{"compound": "BaSrZnCl₆", "space_group": "P2₁", "method": "r²SCAN+rVV10", "volume [Å³/atom]": 26.2}